Relaxed structures from a DFT study of Zn on Si's site near the interface of amorphous SiO2 on amorphous InGaZnO4 (model 2)

They can include metastable forms and reference structures, such as a clean host or a free molecule. Learned potentials proposed many of the starting structures, and made any amorphous part.

A periodic cell (Ga40In40O300Si69Zn41), relaxed in HSE06:
490
Lattice="11 11 0 -11 11 0 0 0 26.7144" pbc="T T T"
In -2.693 5.642 0.012
O 3.505 9.091 0.044
In -0.009 9.013 0.103
O -7.356 9.125 0.138
In -2.74 16.593 0.118
In 0.089 20.056 0.066
Zn 9.073 12.113 0.224
O -4.045 12.342 0.199
O 7.054 12.294 0.152
Zn -2.014 12.157 0.305
O -3.695 3.811 0.488
Zn -0.287 3.502 0.625
O -3.8 14.82 0.608
O 6.655 6.805 0.713
O -4.282 6.886 0.704
Zn -0.402 14.552 0.72
O 6.981 9.385 0.795
O -4.02 9.45 0.99
O 9.832 10.529 0.978
O -1.168 10.587 1.01
Ga 2.567 10.62 1.006
Zn 5.959 10.995 0.976
Ga -8.399 10.535 1.121
Zn -5.065 11.045 1.09
Zn 2.75 18.591 1.147
Zn 2.711 7.612 1.195
O -1.099 18.845 1.313
O -1.161 7.89 1.436
O 3.994 6.302 1.721
O 1.5 9.249 1.726
O 4.269 10.997 1.748
Zn 2.328 13.691 1.74
Zn -0.1 17.219 1.666
O -1.466 2.378 1.762
Zn 2.331 2.586 1.765
O -1.54 13.394 1.841
O 3.991 17.317 1.772
O 1.539 20.136 1.755
O -6.746 11.026 1.871
O 0.97 4.099 2.042
O -1.967 5.336 2.027
O 1.678 11.932 2.11
O 0.931 15.155 2.083
O -9.346 11.851 2.151
O -2.005 16.349 2.174
Zn -0.256 6.481 2.332
In 8.626 9.179 2.255
Zn -0.42 0.742 2.45
In -2.398 9.25 2.371
Zn -0.392 11.797 2.443
In -3.068 3.424 2.59
In -5.228 6.687 2.604
In 5.759 6.661 2.629
In -3.092 14.475 2.728
O 1.521 6.884 2.899
O 1.366 17.784 2.893
O -7.498 14.381 2.994
O 3.493 14.433 3.008
In 2.872 5.313 3.209
In 2.846 16.359 3.266
O 7.473 7.697 3.417
O 6.603 13.051 3.371
O -3.508 7.649 3.476
Ga 4.545 10.299 3.46
O 8.931 10.812 3.505
O -4.405 13.049 3.453
O -4.233 5.087 3.64
Ga 1.638 8.635 3.579
Ga -6.467 10.244 3.551
O -2.07 10.867 3.576
Ga 1.555 19.512 3.6
O 3.523 8.797 3.71
O 6.344 10.231 3.722
O -4.217 16.126 3.713
Ga -2.492 5.983 3.795
O -7.53 8.759 3.753
O -4.656 10.213 3.793
In 0.112 3.62 3.865
In 0.121 14.676 3.921
Ga -2.423 17.09 3.854
Zn -6.215 13.423 4.044
Zn 4.807 13.46 4.003
O 0.174 1.64 4.235
Zn 1.935 11.843 4.212
O 0.202 12.681 4.227
Zn -9.096 11.781 4.265
O -1.835 4.057 4.359
O 4.441 6.298 4.434
O -0.901 6.68 4.386
Ga 7.355 11.683 4.388
O -7.16 11.638 4.539
Ga -3.662 11.686 4.481
O 3.86 11.674 4.473
O -1.79 15.106 4.479
O 4.456 17.302 4.452
O 0.925 10.04 4.567
O 0.883 20.976 4.571
O -1.119 17.918 4.771
O 1.555 4.681 5.088
Zn -4.13 8.694 5.136
Zn 6.889 8.719 5.093
Zn 10.062 11.088 5.137
O 1.573 15.692 5.141
Zn -0.899 11.187 5.152
Ga 5.748 16.173 5.33
Ga -5.258 16.178 5.354
Ga -7.315 7.752 5.479
O 1.773 7.817 5.52
Ga 3.705 7.762 5.453
O 1.758 18.771 5.544
O 8.609 12.356 5.611
O -6.436 14.695 5.606
O 4.586 14.687 5.607
O -2.382 12.378 5.683
O 5.026 9.054 5.946
O -5.989 9.043 5.97
In 0.25 6.378 6.107
O -2.715 9.585 6.119
O 8.285 9.615 6.114
Ga 2.774 3.658 6.152
O -4.369 6.744 6.153
O 6.625 6.754 6.161
O 6.15 11.993 6.24
Ga 2.798 14.658 6.168
In 0.202 17.38 6.213
O -4.839 11.976 6.278
O 2.401 12.842 6.315
O -8.639 12.85 6.302
In -1.994 3.249 6.378
O -3.942 4.243 6.399
Ga 1.098 9.505 6.426
O -3.959 15.247 6.437
Ga 1.088 20.48 6.436
In 4.285 11.121 6.509
In -1.979 14.272 6.462
In -6.709 11.095 6.55
O -10.99 10.99 6.883
O 0.024 11.004 6.893
O 3.928 6.741 7.038
O -1.452 5.323 7.073
O 3.93 17.733 7.062
O 2.695 9.909 7.247
Ga -3.261 5.807 7.323
O -8.319 9.889 7.266
Zn -3.148 11.402 7.312
Zn 7.832 11.396 7.265
Zn -4.847 13.714 7.291
Zn 6.146 13.716 7.264
O -1.47 16.288 7.257
Ga -3.276 16.819 7.343
Ga 0.879 1.511 7.399
O -0.144 3.031 7.36
O -0.136 8.358 7.425
Ga 0.913 12.51 7.415
O -0.107 14.029 7.414
Zn -5.459 7.766 7.501
Zn 5.541 7.786 7.482
O -0.129 19.364 7.486
Ga -1.958 8.851 7.58
Ga -1.958 19.851 7.566
O 2.8 4.159 7.906
O 2.827 15.149 7.924
O 8.043 13.281 8.118
O 1.033 6.121 8.16
O -2.964 13.286 8.167
O 1.049 17.113 8.222
O -2.78 7.401 8.344
Ga 2.941 5.997 8.366
Ga 2.951 16.984 8.391
O -2.805 18.43 8.362
Zn -0.084 4.544 8.582
O -6.615 11.627 8.613
O 4.404 11.634 8.596
Zn -0.05 15.52 8.678
O -2.636 10.124 8.796
O 8.37 10.137 8.781
Zn -7.697 13.54 8.883
Zn 3.322 13.523 8.889
O -5.617 14.084 9.02
O 5.407 14.084 9.01
O -3.829 5.275 9.063
O -5.589 8.767 9.064
O 5.408 8.758 9.061
O -9.377 12.484 9.084
O 1.646 12.46 9.103
O -3.847 16.289 9.087
Ga 0.631 7.84 9.216
In -7.477 9.713 9.183
In 3.537 9.722 9.16
Ga 0.637 18.842 9.258
O 2.539 7.762 9.537
O 2.548 18.765 9.583
Ga -2.41 2.702 9.801
O 4.135 5.778 9.815
Ga -2.312 6.2 9.821
Ga -2.415 13.712 9.845
O 4.157 16.785 9.828
Ga -2.314 17.196 9.823
Ga -5.377 15.675 9.923
Ga 5.638 15.671 9.917
O 0.469 9.588 10.036
Zn -1.195 10.584 10.042
Zn 9.815 10.586 10.031
O -1.523 4.398 10.117
O 0.48 20.587 10.076
O -1.056 1.52 10.185
O -0.7 7.096 10.233
O -1.062 12.518 10.207
O -1.542 15.397 10.184
In -3.986 8.982 10.306
In 7.044 8.985 10.261
O -0.706 18.091 10.251
In -5.737 12.361 10.416
In 5.285 12.363 10.402
Ga 0.673 1.995 10.542
Ga 0.673 12.992 10.538
O 1.031 3.789 10.91
O -7.32 13.638 10.861
O 3.708 13.654 10.862
O 1.03 14.797 10.88
Ga 3.658 7.081 11.138
O -7.54 10.561 11.072
O 3.456 10.559 11.052
O -3.67 13.162 11.115
O 7.349 13.157 11.099
O -3.153 7.149 11.178
Ga 3.669 18.085 11.161
O -3.158 18.156 11.179
O 6.082 10.643 11.282
O -4.925 10.652 11.307
O -2.308 9.748 11.536
O 8.706 9.748 11.524
Ga 2.729 3.897 11.693
In 1.541 10.101 11.733
Ga 2.729 14.9 11.684
O 5.921 15.759 11.743
In -9.452 10.111 11.769
O -5.113 15.762 11.756
Zn -0.444 4.665 11.912
O -5.73 7.869 11.895
O 5.243 7.862 11.893
Zn -0.444 15.678 11.927
O 0.9 1.098 12.121
O 0.912 12.092 12.11
O 2.969 5.671 12.25
In -1.373 7.954 12.244
In -1.376 18.957 12.25
O 2.652 8.252 12.267
O 2.976 16.671 12.254
O 2.683 19.262 12.314
In -3.389 11.415 12.439
In 7.602 11.399 12.435
In 4.356 9.639 12.739
Zn -4.116 14.399 12.677
Zn 6.903 14.39 12.67
O -0.269 6.303 12.831
In -4.334 6.425 12.771
In -6.627 9.645 12.758
O -0.257 17.318 12.846
In -4.352 17.44 12.76
Zn 1.428 7.018 13.155
Zn 1.426 18.056 13.2
O 0.261 9.066 13.28
O 0.284 20.057 13.324
O 2.627 3.409 13.466
O -4.811 12.826 13.5
O 6.174 12.831 13.488
O 2.588 14.417 13.456
O -0.665 3.426 13.611
O -2.926 4.706 13.55
O -0.691 14.427 13.594
O -2.952 15.712 13.562
O -2.858 7.568 13.836
O -8.592 10.502 13.815
O 2.409 10.463 13.794
O -2.882 18.594 13.827
In 0.972 2.105 13.902
O 8.911 11.612 13.899
O -2.068 11.684 13.885
In 0.941 13.102 13.885
O -5.434 10.47 14.192
O 5.546 10.48 14.167
In 3.471 5.088 14.267
In 3.45 16.083 14.273
O -5.722 6.192 14.424
O 5.268 6.229 14.427
Si 1.099 9.839 14.468
Si 1.115 20.854 14.503
Si -1.833 4.052 14.576
Si -1.844 15.062 14.571
Si 5.586 11.984 14.747
Si -5.391 11.98 14.76
O 2.146 6.485 15.05
O -10.864 11.051 15.032
O 0.14 11.051 14.998
O 2.166 17.506 15.086
Si 9.5 10.917 15.19
Si -1.496 10.952 15.165
O 4.141 12.546 15.236
O -6.832 12.555 15.233
O -2.691 2.971 15.429
Si -2.83 8.071 15.37
O 9.013 9.406 15.422
O -2.033 9.458 15.363
Si -2.881 19.079 15.367
O -2.682 14.009 15.481
O -6.96 8.219 15.61
O 3.979 8.238 15.603
O 1.656 2.465 15.747
Si -5.7 7.208 15.719
Si 5.266 7.264 15.707
O 1.387 8.885 15.734
O 1.614 13.441 15.733
O -1.12 15.995 15.703
O -1.147 4.959 15.752
O -4.388 8.101 15.835
O 6.551 8.201 15.785
O 1.449 19.915 15.768
Si 2.479 7.746 16.021
O 6.568 12.125 16.043
O -4.407 12.123 16.053
Si -7.817 13.429 16.139
Si 3.137 13.406 16.138
Si 2.533 18.766 16.05
O 3.89 4.005 16.171
O 3.832 14.984 16.168
O -2.107 7.191 16.496
O -1.826 11.746 16.522
O 9.142 11.726 16.532
Si -3.024 12.821 16.514
Si 7.959 12.816 16.492
O -2.3 18.109 16.498
O -5.929 6.201 16.965
O 5.061 6.267 16.967
Si -1.567 16.793 17.033
Si -1.605 5.782 17.069
Si 4.695 4.766 17.419
Si 4.623 15.727 17.433
O 2.498 7.447 17.592
O 2.584 18.501 17.626
O 3.141 12.946 17.674
O -7.784 12.96 17.671
O 5.891 14.865 17.834
O -4.974 14.975 17.757
O -2.791 5.039 17.876
O -3.063 13.357 18.038
O 7.94 13.398 17.998
O -2.565 15.959 17.991
O -0.345 17.253 17.989
O -0.445 6.073 18.158
O 0.775 0.851 18.417
O 0.761 11.718 18.419
Si -3.631 3.813 18.492
Si -3.553 14.808 18.514
O 3.748 4.782 18.7
O 3.632 15.812 18.676
Si 2.007 12.734 18.795
Si -8.918 12.784 18.794
Si 2.546 7.882 19.144
O -1.029 20.786 19.114
O -1.105 9.691 19.25
Si 2.6 18.913 19.185
O 1.482 3.199 19.28
O 1.363 14.121 19.301
O -7.986 9.448 19.433
O 2.962 9.425 19.353
Si 10.887 11.078 19.536
Si -0.118 10.966 19.568
Si -0.122 17.578 19.563
Si -0.139 6.478 19.7
O 1.113 7.489 19.75
O 1.133 18.566 19.739
O 3.631 7.039 19.971
O 2.898 12.042 19.96
O -8.043 12.065 19.956
O 3.64 18.024 20.023
O -3.672 3.874 20.097
O -3.693 14.87 20.116
Si 3.826 5.463 20.171
Si 3.767 16.431 20.175
O -1.343 18.405 20.242
O -1.06 12.041 20.35
O 0.086 16.181 20.344
O -1.323 7.334 20.41
O 9.865 12.04 20.377
Si -1.669 19.974 20.394
O 0.16 5.106 20.522
Si 2.592 10.547 20.472
Si -8.405 10.594 20.506
Si -1.708 8.894 20.577
O 0.999 10.444 20.637
O -10.004 10.557 20.609
Si 1.185 15.032 20.624
Si 1.311 3.976 20.683
O 7.73 9.081 20.686
O 5.271 5.333 20.815
O 5.199 16.186 20.806
O -3.294 8.946 20.959
O 2.587 15.736 21.015
O 2.692 4.744 21.058
Si 6.495 15.435 21.368
Si -4.494 15.494 21.371
O -1.106 20.814 21.709
O 1.035 2.829 21.788
O -1.16 9.866 21.805
Si 9.474 11.418 21.836
Si -1.607 11.462 21.765
O 0.736 14.066 21.825
O 3.336 10.367 21.861
O -3.223 11.423 21.855
O -7.775 10.41 21.952
Si 7.351 9.719 22.147
O -3.626 5.488 22.188
Si -3.734 9.905 22.225
O 7.894 11.271 22.184
O -3.573 16.531 22.204
O 5.768 9.684 22.338
O -5.321 9.794 22.348
O 5.976 14.207 22.271
O -5.057 14.346 22.335
O -0.83 1.349 22.944
Si 4.516 10.5 22.93
Si -6.558 10.613 22.971
O -0.976 12.331 22.95
O -1.684 15.132 22.955
Si 0.528 2.207 23.182
O -6.103 12.139 23.156
Si 0.113 13.488 23.165
O 4.993 12.001 23.251
O -1.388 4.923 23.392
O -2.099 7.344 23.385
O 8.004 8.885 23.375
Si -2.727 5.845 23.48
Si -2.654 16.384 23.512
Si 5.404 13.516 23.593
Si -5.676 13.609 23.612
O -3.088 9.648 23.701
O -1.6 17.663 23.724
O -0.707 14.744 23.945
O 1.568 16.842 24.04
O -9.523 12.213 24.053
O 1.261 12.922 24.13
O 0.457 3.432 24.211
O 4.061 14.216 24.206
O -7.03 14.318 24.201
O 0.944 5.952 24.29
O 3.942 9.85 24.276
Si -2.045 8.609 24.392
O -7.025 10.061 24.401
Si -1.959 19.169 24.372
Si -0.229 4.848 24.489
O 6.554 13.647 24.74
O -3.496 5.597 24.846
O 3.235 7.31 24.777
O -7.417 7.447 24.759
O -4.575 13.643 24.801
Zn -0.072 16.613 24.812
O -0.62 9.145 24.859
O -3.352 16.144 24.891
O -0.645 19.897 24.85
Si 2.464 17.373 25.235
Si 4.022 8.631 25.315
Si 2.07 6.35 25.385
O 5.607 8.29 25.442
Si -6.81 8.801 25.379
O -5.211 8.598 25.491
Si 1.249 1.266 25.672
Si 3.481 3.503 25.728
Si 1.214 12.566 25.718
Si 3.646 14.548 25.731
O -2.844 18.809 25.704
O -2.707 8.098 25.821
O 2.789 4.947 25.907
O 3.271 16.086 25.916
O -0.798 4.872 26.026
O 1.675 11.094 26.139
O -0.179 1.815 26.184
O -9.428 10.803 26.271
O -0.24 13 26.252
O -8.612 13.37 26.279
O 2.363 13.657 26.331
Si 6.452 13.733 26.358
Si -4.657 13.789 26.421
O 1.544 18.093 26.398
Si 6.781 8.129 26.506
O 1.332 7.132 26.584
Si -4.115 8.271 26.592
O -0.713 16.246 26.555
O 4.865 13.997 26.678
O -6.246 14.142 26.693

A periodic cell (Ga40In40O300Si69Zn41, charge -1, net moment 1 μB), relaxed in HSE06:
490
Lattice="11 11 0 -11 11 0 0 0 26.7144" pbc="T T T"
In -2.703 5.674 0.029
O 3.361 9.161 0.01
O 4.871 13.906 0.008
In -0.043 9.132 0.077
O -7.371 9.154 0.145
O -4.079 12.448 0.113
In -2.682 16.768 0.129
In 0.082 20.111 0.179
Zn -2.053 12.266 0.297
O 7.109 12.334 0.265
O -3.718 3.859 0.536
O -3.791 14.945 0.515
Zn -0.286 3.506 0.621
Zn -0.449 14.701 0.623
O 6.624 6.832 0.704
O -4.279 6.943 0.715
O 6.862 9.407 0.927
O -4.045 9.52 0.964
O -1.24 10.675 0.993
Ga 2.497 10.668 0.985
Zn -5.079 11.129 1.004
Zn 5.945 11.09 1.041
Ga -8.403 10.588 1.132
O 9.844 10.577 1.074
Zn 2.639 7.659 1.191
Zn 2.816 18.666 1.229
O -1.192 7.985 1.408
O -1.129 18.879 1.375
Zn 0.038 17.295 1.531
O 3.95 6.375 1.713
O 1.442 9.303 1.742
O 4.214 11.026 1.735
Zn 2.274 13.736 1.714
Zn 2.369 2.627 1.778
O -6.733 11.068 1.844
O -1.549 13.509 1.828
O 4.017 17.336 1.796
O 1.554 20.183 1.794
O 1.061 4.17 2.007
O 0.918 15.221 2.017
O -1.281 2.626 2.054
O -1.979 5.428 2.054
O 1.628 11.976 2.093
O -9.341 11.905 2.15
O -2.023 16.399 2.177
Zn -0.301 6.591 2.33
In 8.583 9.236 2.301
Zn -0.493 0.834 2.428
In -2.431 9.322 2.361
Zn -0.436 11.879 2.419
In -3.085 3.478 2.617
In -5.212 6.731 2.621
In 5.723 6.694 2.628
In -3.116 14.569 2.697
O 1.476 6.939 2.907
O 1.374 17.821 2.937
O -7.422 14.443 2.951
O 3.431 14.448 3.017
In 2.81 5.334 3.167
In 2.852 16.392 3.283
O 7.443 7.738 3.435
Ga 4.507 10.337 3.445
O -4.395 13.102 3.418
O 6.584 13.107 3.393
O -3.521 7.707 3.486
Ga -6.453 10.289 3.528
Ga 1.608 8.684 3.586
O -2.067 10.931 3.569
O 8.882 10.867 3.551
Ga 1.557 19.546 3.636
In 0.003 3.599 3.71
O -4.242 5.133 3.662
O 3.492 8.838 3.716
O 6.301 10.288 3.746
O -4.238 16.174 3.711
Ga -2.494 6.04 3.838
O -7.517 8.801 3.752
O -4.647 10.262 3.789
In 0.088 14.745 3.844
Ga -2.412 17.159 3.845
Zn -6.199 13.472 4.04
Zn 4.776 13.498 3.994
Zn -9.097 11.805 4.238
Zn 1.913 11.896 4.191
O 0.191 12.755 4.214
O 0.194 1.667 4.285
O -1.849 4.18 4.429
O 4.415 6.329 4.424
O -0.933 6.808 4.422
Ga 7.319 11.736 4.426
O -7.156 11.677 4.514
Ga -3.653 11.749 4.455
O 3.833 11.714 4.469
O -1.791 15.183 4.484
O 4.446 17.34 4.478
O 0.911 10.094 4.582
O 0.887 21.006 4.591
O -1.159 17.998 4.83
O 1.517 4.689 5.046
Zn -4.142 8.747 5.135
Zn 6.861 8.766 5.102
Zn -0.885 11.247 5.139
Zn 10.062 11.167 5.132
O 1.54 15.722 5.14
Ga -5.272 16.224 5.35
Ga 5.736 16.204 5.346
Ga 3.686 7.789 5.441
Ga -7.315 7.79 5.495
O 1.758 7.854 5.525
O 8.599 12.427 5.629
O -6.437 14.729 5.609
O 4.558 14.725 5.593
O 1.764 18.806 5.567
O -2.379 12.433 5.667
O -5.994 9.085 5.98
O 5 9.085 5.958
Ga 2.752 3.696 6.114
In 0.256 6.364 6.075
O -2.723 9.626 6.113
O 8.247 9.656 6.145
O -4.37 6.789 6.166
O 6.614 6.793 6.174
O 6.139 12.023 6.245
Ga 2.77 14.679 6.153
In 0.203 17.409 6.214
O -4.843 12.021 6.256
O -8.607 12.876 6.306
O 2.388 12.864 6.322
In -1.988 3.313 6.405
O -3.972 4.284 6.433
Ga 1.084 9.536 6.43
In -1.964 14.325 6.447
O -3.953 15.293 6.43
In -6.725 11.15 6.533
In 4.267 11.151 6.501
Ga 1.075 20.522 6.452
O -0.005 0.03 6.89
O 0.004 11.04 6.903
O 3.925 6.764 7.027
O -1.475 5.382 7.143
O 3.928 17.775 7.09
Ga -3.286 5.852 7.348
O -8.323 9.922 7.271
O 2.676 9.948 7.257
Zn -3.141 11.447 7.279
Zn 7.849 11.433 7.274
Zn 6.151 13.734 7.287
Zn -4.841 13.756 7.263
O -1.464 16.332 7.279
Ga -3.278 16.858 7.346
Ga 0.883 1.553 7.367
O -0.139 3.076 7.386
O -0.143 8.385 7.425
Ga 0.905 12.541 7.424
O -0.114 14.06 7.443
Zn -5.464 7.815 7.505
Zn 5.524 7.819 7.483
O -0.125 19.402 7.515
Ga -1.952 8.878 7.554
Ga -1.958 19.88 7.569
O 2.8 4.184 7.879
O 2.825 15.157 7.915
O 1.038 6.142 8.137
O -2.946 13.325 8.148
O 8.029 13.317 8.128
O 1.066 17.154 8.243
Ga 2.947 6.012 8.352
O -2.822 7.483 8.396
Ga 2.959 16.978 8.395
O -2.81 18.468 8.385
Zn -0.056 4.57 8.629
O -6.591 11.637 8.604
O 4.402 11.65 8.601
Zn -0.044 15.562 8.689
O -2.603 10.181 8.763
O 8.39 10.166 8.798
Zn -7.672 13.566 8.843
Zn 3.331 13.538 8.891
O -9.341 12.497 9.038
O -5.599 14.098 9.004
O 5.418 14.082 9.044
O -3.846 5.318 9.082
O -5.592 8.793 9.082
O 5.405 8.761 9.082
O 1.643 12.486 9.11
O -3.837 16.314 9.093
Ga 0.644 7.848 9.187
In -7.485 9.75 9.181
In 3.533 9.735 9.157
Ga 0.644 18.873 9.29
O 2.553 7.762 9.518
O 2.564 18.801 9.646
Ga -2.417 2.701 9.814
O 4.138 5.772 9.812
Ga -2.293 6.189 9.828
Ga -2.39 13.748 9.818
Ga -2.311 17.223 9.836
Ga -5.365 15.681 9.919
Ga 5.635 15.677 9.936
O 4.121 16.752 9.861
O 0.52 9.605 9.998
Zn -1.128 10.607 9.973
Zn 9.855 10.599 10.043
O -1.039 1.535 10.103
O 0.522 20.602 10.134
O -1.538 4.396 10.154
O -0.687 7.107 10.209
In -3.881 8.962 10.187
In 7.077 9.005 10.236
O -1.059 12.538 10.241
O -1.532 15.426 10.195
O -0.705 18.114 10.27
In 5.257 12.346 10.438
In -5.725 12.364 10.402
Ga 0.681 2.025 10.464
Ga 0.685 13.022 10.55
O 1.041 3.823 10.844
O -7.305 13.654 10.828
O 3.695 13.673 10.876
O 1.037 14.83 10.884
Ga 3.664 7.082 11.126
O -7.513 10.625 11.077
O 3.47 10.573 11.054
O 7.38 13.12 11.135
O -3.658 13.177 11.074
O -3.128 7.143 11.186
Ga 3.636 18.106 11.171
O -3.156 18.176 11.204
O -4.855 10.625 11.261
O 6.08 10.622 11.296
O -2.239 9.734 11.468
O 8.731 9.767 11.524
Ga 2.736 3.914 11.649
In 1.551 10.105 11.724
Ga 2.737 14.951 11.682
O -5.716 7.792 11.849
In -9.419 10.165 11.845
O 5.951 15.734 11.762
O -5.098 15.754 11.756
O 5.23 7.841 11.927
Zn -0.421 15.725 11.938
O 0.841 1.122 12.026
Zn -0.437 4.592 11.965
O 0.938 12.101 12.109
O 2.972 5.674 12.244
In -1.346 7.932 12.225
O 2.64 8.249 12.233
In -3.266 11.44 12.312
O 2.945 16.729 12.274
In -1.385 18.982 12.287
O -8.259 8.375 12.409
In 7.587 11.366 12.472
In -6.439 9.625 12.581
In 4.352 9.626 12.748
Zn -4.127 14.376 12.679
Zn 6.93 14.361 12.695
O -0.256 6.272 12.813
In -4.318 6.4 12.764
In -4.359 17.434 12.774
O -0.228 17.363 12.862
Zn 1.442 6.988 13.119
O 0.27 9.053 13.259
Zn 1.424 18.166 13.276
O 2.671 3.389 13.414
O -4.782 12.734 13.412
O 0.284 20.071 13.404
O 6.152 12.81 13.485
O 2.584 14.467 13.455
O -0.588 3.323 13.612
O -2.879 4.583 13.639
O -0.693 14.411 13.552
O -2.964 15.668 13.594
O -2.831 7.497 13.819
O 2.429 10.422 13.785
O -2.039 11.616 13.848
In 1.126 1.978 13.871
O -8.903 10.871 13.924
In 0.956 13.119 13.874
O -2.885 18.553 13.874
O 8.594 11.141 14.142
O -5.57 10.421 14.2
O 5.46 10.492 14.215
In 3.462 5.062 14.266
In 3.445 16.126 14.285
O -5.695 6.187 14.437
O 5.259 6.195 14.455
Si 1.118 9.804 14.455
Si -1.756 3.896 14.611
Si -1.836 15.001 14.567
Si 0.985 20.943 14.617
Si -5.405 11.939 14.688
Si 5.515 12.006 14.752
O 2.12 6.449 15.033
O 0.178 11.033 14.974
Si -1.454 10.876 15.116
O 2.2 17.572 15.108
O -6.781 12.646 15.175
O 4.052 12.588 15.175
O -1.945 9.366 15.301
O 10.911 10.953 15.279
O -2.517 2.716 15.423
Si -2.751 7.986 15.357
Si 9.32 10.645 15.444
O -2.641 13.904 15.456
Si -2.935 18.893 15.454
O 3.941 8.211 15.588
O 1.69 2.507 15.727
Si -5.644 7.191 15.743
Si 5.233 7.251 15.72
O -6.874 8.232 15.653
O 1.369 8.847 15.728
O 1.566 13.506 15.733
O -1.081 15.892 15.717
O -1.895 20.074 15.75
O -1.109 4.805 15.812
O 6.503 8.207 15.781
O 1.566 20.001 15.785
O -4.294 8.029 15.869
Si 2.453 7.7 16.017
O -4.393 12.006 15.956
O 6.418 12.245 16.087
Si 3.092 13.443 16.129
Si -7.786 13.451 16.125
Si 2.608 18.824 16.072
O 3.88 4.035 16.215
O 3.814 15.006 16.18
O -1.977 7.109 16.45
Si -3.022 12.691 16.446
O -1.818 11.629 16.483
Si 7.888 12.73 16.549
O -2.629 17.726 16.514
O 8.842 11.452 16.748
O -5.912 6.19 16.986
O 5.02 6.293 17.008
Si -1.551 5.698 17.084
Si -1.59 16.632 17.062
O -4.768 15.017 17.419
Si -6.181 15.745 17.397
Si 4.603 15.73 17.457
O 2.491 7.376 17.584
O -7.736 12.911 17.627
O 2.64 18.531 17.644
O 3.106 12.956 17.655
O -2.802 5.048 17.881
O 5.866 14.871 17.879
O -0.411 17.334 17.922
O -3.128 13.159 17.982
O 7.923 13.422 18.008
O -2.35 15.678 18.128
O -0.401 5.973 18.194
O 0.799 0.888 18.407
O 0.774 11.643 18.388
Si -3.542 14.639 18.415
Si -3.646 3.83 18.512
O 3.593 15.813 18.687
O 4.143 4.607 18.836
Si 1.995 12.682 18.786
Si -8.864 12.783 18.764
Si 2.636 7.777 19.143
O -0.98 20.794 19.103
O -1.077 9.591 19.227
Si 2.61 18.908 19.211
O 1.608 3.221 19.267
O 1.328 14.037 19.345
O 3.04 9.322 19.356
Si -0.092 0.104 19.523
O -7.948 9.428 19.494
Si -0.086 10.869 19.538
Si -0.146 17.603 19.506
Si -0.06 6.397 19.726
O 1.118 18.577 19.696
O 1.218 7.378 19.785
O 3.781 6.937 19.902
O 2.921 11.965 19.903
O -7.978 12.061 19.907
O -3.975 14.603 19.951
O -3.679 3.904 20.117
O 3.601 17.988 20.078
O 0.067 16.182 20.239
Si 3.715 16.39 20.206
O -1.344 18.423 20.221
Si 4.053 5.398 20.256
O -1.028 11.948 20.312
O 9.869 12.067 20.337
O -1.251 7.254 20.42
Si 2.64 10.472 20.437
Si -1.649 19.998 20.383
Si -8.373 10.624 20.505
O 0.265 5.049 20.573
Si -1.683 8.803 20.56
O 1.044 10.342 20.59
O -9.97 10.608 20.596
Si 1.111 15.009 20.621
Si 1.451 3.951 20.7
O 7.749 9.111 20.652
O 5.14 16.119 20.842
O -3.278 8.843 20.93
O 2.525 15.689 21.026
O 2.837 4.715 21.067
O -5.557 16.329 21.071
Si -4.497 15.139 21.37
Si 6.478 15.436 21.396
O -3.226 11.335 21.744
Si -1.603 11.372 21.717
O -1.07 20.859 21.678
O 1.173 2.798 21.799
O -1.145 9.782 21.778
O 3.403 10.349 21.82
Si 9.469 11.452 21.803
O 0.545 14.143 21.839
O -7.753 10.542 21.959
Si 7.395 9.697 22.148
O 7.895 11.272 22.144
O -3.673 5.526 22.203
Si -3.75 9.837 22.161
O -5.317 14.015 22.181
O -3.205 15.555 22.216
O -5.342 9.747 22.291
O 6.025 14.204 22.325
O 5.812 9.648 22.388
O -0.821 1.414 22.875
Si 4.554 10.491 22.922
O -1.015 12.231 22.913
Si -6.564 10.508 23.018
Si 0.551 2.214 23.166
O 5.039 11.989 23.249
Si -0.128 13.555 23.169
O 8.115 8.776 23.267
O -1.439 4.892 23.396
O -2.088 7.329 23.394
O -1.533 17.24 23.409
Si -2.754 5.847 23.493
O -6.042 11.941 23.538
Si -2.282 15.81 23.507
O -3.116 9.623 23.646
Si -5.754 13.511 23.635
Si 5.449 13.493 23.635
O -1.192 14.635 23.742
O -9.562 12.201 24.079
O 1.073 13.041 24.13
O 0.456 3.443 24.191
O -7.117 14.238 24.171
O 4.089 14.174 24.243
O 1.469 16.81 24.239
O 0.882 5.973 24.281
O -7.178 9.768 24.289
O 3.897 9.884 24.252
Si -2.057 8.619 24.369
Si -0.265 4.842 24.482
Si 8.872 9.015 24.688
O -4.588 13.86 24.724
O 3.164 7.354 24.763
O -0.644 9.185 24.826
O 6.581 13.633 24.799
O -3.123 16.231 24.805
Zn -0.185 17.496 24.805
O -3.517 5.622 24.866
O 8.723 10.541 25.037
O 3.619 18.242 24.989
O -0.591 19.483 24.972
Si 3.932 8.682 25.311
Si 2.01 6.379 25.373
Si -6.842 8.685 25.418
Si 2.422 17.228 25.421
O 5.502 8.349 25.519
O -5.23 8.626 25.49
Si 1.211 1.285 25.695
Si 3.43 3.517 25.697
Si 1.098 12.582 25.687
O -2.938 19.002 25.733
O 2.756 4.968 25.847
O -2.724 8.14 25.804
Si 3.643 14.428 25.772
O -0.828 4.859 26.022
O 1.477 11.078 26.129
O 3.21 15.929 26.061
O -0.217 1.819 26.227
O 2.357 2.387 26.286
O -9.46 10.817 26.291
O -0.317 13.08 26.269
O 2.366 13.513 26.319
Zn 9.049 11.736 26.43
Si 6.477 13.724 26.42
Si -4.669 13.914 26.362
O -0.698 16.425 26.493
O 1.277 7.145 26.582
Si 6.693 8.209 26.564
Si -4.121 8.318 26.588
O -6.268 14.204 26.642
O 1.556 18.011 26.598
